DFT results

According to B3LYP-D4/C-PCM with no outer waters, [Ce(C3H6NO2)(H2O)6]2+ in water (distorted dodecahedral, doublet, ligand bound by 2 carboxyl O; ligand, in any protonation state: β-alaninate) has a shortest Ce–ligand bond distance among the carboxyl O donors of 2.535 Å, a longest Ce–O(carboxyl) bond length of 2.544 Å, a min. Ce–water bond length of 2.527 Å and a d_max(Ce–OH2) of 2.592 Å.